Calculated properties

- substrate-free 1L 2H-MoSe2 with one S adatom: r2SCAN+rVV10 (remark: not checked against measurements) neutral formation energy referenced to α-S 1.31 eV
- C on Sb's site in free-standing monolayer antimonene (buckled honeycomb): r2SCAN+rVV10 (remark: not checked against measurements) formation energy when neutral (from graphite and solid Sb) 3.42 eV, formation energy when neutral (with Sb from the monolayer itself and the rest from the elements) 3.61 eV
- interstitial vanadium inside the layer in free-standing monolayer 2H-WS2: r2SCAN+rVV10 (remark: the same atoms are lower as another defect; not checked against measurements) zero-charge defect formation energy, bcc vanadium metal reservoir 4.53 eV
- Hf on S's site in free-standing monolayer 2H-MoS2: r2SCAN+rVV10 (remark: a lower bound, as the guest's own compounds aren't counted; not checked against measurements) Mo-rich formation energy for charge state q = 0, with hafnium supplied from its hcp metal 1.40 eV, S-rich formation energy for charge state q = 0, with hafnium supplied from its hcp metal 2.79 eV
- an adatom of Cl on free-standing monolayer 1T-HfS2: HSE06 (remark: not checked against measurements) E^f[D^0] with Cl2(g) as the reservoir 0.82 eV
- Au on Pd's site in free-standing monolayer PdS2 (pentagonal): rev-vdW-DF2 (remark: not checked against measurements) formation energy when neutral (from fcc Au and fcc Pd) 1.37 eV
- substitutional SH on the N site in a freestanding h-BN monolayer: rev-vdW-DF2 (remark: not checked against measurements) formation energy when neutral (from α-S, H2 gas and N2 gas) 3.27 eV
- Cl monovacancy in a free-standing BiOCl monolayer: rev-vdW-DF2 (remark: a carrier spreads over the cell; not checked against measurements) E^f[D^0] with Cl2(g) as the reservoir 3.20 eV
- Pt_Te in free-standing monolayer 2H-MoTe2: rev-vdW-DF2 (remark: a lower bound, as the guest's own compounds aren't counted; not checked against measurements) neutral defect formation energy (Mo-rich, Pt from fcc Pt) 1.87 eV, neutral defect formation energy (Te-rich, Pt from fcc Pt) 2.14 eV
- substitutional defect O_Se in an unsupported 1T-SnSe2 sheet one monolayer thick: rev-vdW-DF2 (remark: a lower bound, as the guest's own compounds aren't counted; not checked against measurements) formation energy at q = 0 under tin-rich conditions with O2 gas as the oxygen source -1.85 eV, formation energy at q = 0 under selenium-rich conditions with O2 gas as the oxygen source -1.45 eV
- single hydrogen atom adsorbed on a suspended InSe monolayer: rev-vdW-DF2 (remark: the same atoms are lower as another defect; not checked against measurements) E^f[D^0] with H2(g) as the reservoir 1.54 eV
- substitutional defect Ti_Zr in an unsupported 1T-ZrS2 sheet one monolayer thick: rev-vdW-DF2 (remark: a lower bound, as the guest's own compounds aren't counted; not checked against measurements) Zr-rich formation energy for charge state q = 0, with titanium supplied from its hcp metal 0.95 eV, S-rich formation energy for charge state q = 0, with titanium supplied from its hcp metal -3.75 eV
- extra Se atom on the surface of free-standing puckered monolayer SnSe: HSE06 (remark: not checked against measurements) neutral-state formation energy with the Se chemical potential set to elemental solid Se 0.38 eV, E_form of the neutral defect, Sn-rich 1.17 eV, E_form of the neutral defect, Se-rich 0.38 eV
- substitutional defect Cl_S in an unsupported 1T-SnS2 sheet one monolayer thick: rev-vdW-DF2 (remark: depends on the cell's size; a lower bound, as the guest's own compounds aren't counted; not checked against measurements) formation energy at q = 0 under tin-rich conditions with Cl2 gas as the chlorine source -1.10 eV, formation energy at q = 0 under sulfur-rich conditions with Cl2 gas as the chlorine source -0.55 eV
- Ta on W's site in free-standing monolayer WSe2 (2H) under 2% biaxial tension: rev-vdW-DF2 (remark: a lower bound, as the guest's own compounds aren't counted; not checked against measurements) defect formation energy in the neutral charge state, W-rich limit, bulk bcc Ta as the Ta reservoir -0.71 eV, defect formation energy in the neutral charge state, Se-rich limit, bulk bcc Ta as the Ta reservoir -2.16 eV
- substitutional defect La_Pt in an unsupported 1T-PtSe2 sheet one monolayer thick: r2SCAN+rVV10 (remark: not checked against measurements) formation energy when neutral (from double-hcp La and fcc Pt) -2.82 eV
- Ga-substitutional Ge in freestanding ML GaSe: rev-vdW-DF2 (remark: not checked against measurements) formation energy when neutral (from diamond-structure Ge and solid Ga) 1.62 eV
- S on W's site in free-standing monolayer WSSe (Janus 2H): HSE06 (remark: not checked against measurements) formation energy when neutral (from α-S and bcc W) 6.19 eV
- As_P point defect in unsupported 1L black phosphorus: HSE06 (remark: not checked against measurements) formation energy when neutral (from solid As and black P) 0.11 eV, formation energy when neutral (with P from the monolayer itself and the rest from the elements) 0.12 eV
- substitutional defect Br_S in an unsupported 1T-PtS2 sheet one monolayer thick: r2SCAN+rVV10 (remark: a lower bound, as the guest's own compounds aren't counted; not checked against measurements) Pt-rich formation energy for charge state q = 0, with bromine supplied from solid Br 0.38 eV, S-rich formation energy for charge state q = 0, with bromine supplied from solid Br 0.93 eV
- Ga-substitutional Te in freestanding ML GaTe: r2SCAN+rVV10 (remark: not checked against measurements) charge-neutral formation energy, solid Te and solid Ga references 2.39 eV, E_form of the neutral defect, Ga-rich 3.11 eV, E_form of the neutral defect, Te-rich 1.68 eV
- Ta on Mo's site in free-standing monolayer MoSSe (Janus 2H): r2SCAN+rVV10 (remark: not checked against measurements) neutral formation energy from bcc Ta and bcc Mo -0.35 eV
- substitutional Mo at an inner N site in a freestanding MoSi2N4 monolayer: rev-vdW-DF2 (remark: not checked against measurements) formation energy when neutral (from bcc Mo and N2 gas) 6.90 eV
- substrate-free 1L 2H-WTe2 with one H adatom: HSE06 (remark: the same atoms are lower as another defect; not checked against measurements) E^f[D^0] with H2(g) as the reservoir 1.85 eV
- freestanding β-phase ZrNCl monolayer with one N atom replaced by O: rev-vdW-DF2 (remark: depends on the cell's size; not checked against measurements) formation energy when neutral (from O2 gas and N2 gas) -2.42 eV
- single chlorine atom adsorbed on a suspended GaS monolayer: r2SCAN+rVV10 (remark: not checked against measurements) E^f[D^0] with Cl2(g) as the reservoir 0.05 eV
- W monovacancy in a free-standing WSi2N4 monolayer: HSE06 (remark: not checked against measurements) zero-charge defect formation energy, bcc tungsten metal reservoir 7.99 eV
- Ag on Pd's site in free-standing monolayer PdSe2 (pentagonal): r2SCAN+rVV10 (remark: not checked against measurements) formation energy when neutral (from fcc Ag and fcc Pd) 1.22 eV